First-principles data

## OsPt₄(101̄1) surface (R3̄m, No. 166), 4.8 Å film
LDA results
average DOS within approximately ±0.2 eV of the Fermi level: 1.278 states/eV per atom

## Hf₂CH(112̄0) surface (R3̄m, No. 166), 9.8 Å film
GGA-PBE results
average DOS within approximately ±0.2 eV of the Fermi level: 0.512 states/eV per atom

## YScPb (I4/mmm, No. 139)
r²SCAN results
average DOS within approximately ±0.2 eV of the Fermi level: 1.177 states/eV per atom

## CoNiSi₄(100) surface (C2/m, No. 12), 18.5 Å film
r2SCAN+rVV10 results
workfunction: 5.1 eV

## ordered Hf₀.₂₅Zr₀.₅Ti₀.₂₅N (P2/m, No. 10), under +1.2% of biaxial strain in the (001) plane ({0001} on the underlying hexagonal axes)
LDA results
average DOS within approximately ±0.4 eV of the Fermi level: 0.366 states/eV per atom

## Ta2VC3 (P-3m1), neutral Ta vacancy, 24-atom cell, from the pure elements
r²SCAN results
formation energy: 4.1 eV

## Cu₇Ni₅Al₄ (P4̄3m, No. 215)
r²SCAN results
formation energy: -0.3 eV/atom

## Sc₅InN₆(100) surface (C2/m, No. 12), 14.3 Å film
optB88-vdW results
valence band maximum below the vacuum level: 3.8 eV

## RuIrO₄ (P4̄2₁m, No. 113), point defect V_O⁰ (next to 1 Ir and 2 Ru), 24-atom cell
GGA-PBEsol results
average DOS within approximately ±0.4 eV of the Fermi level: 0.563 states/eV per atom

## Zr2InC MAX phase (P63/mmc), (11-20) surface, 6.7 Å film
SevenNet-l3i5 (machine-learned potential) results
surface energy: 1.4 J/m^2

## CdIn2Se4 (I-42m), (101) surface, 15.5 Å film
MACE-MPA-0 (machine-learned potential) results
surface energy: 0.3 J/m^2

## Mg₂CdZn₃O₆ (R3, No. 146)
HSE06+D3(BJ) results
calculated widest band gap in the vicinity of the Fermi level: 2.937 eV
calculated energy gap between occupied and unoccupied states: 2.937 eV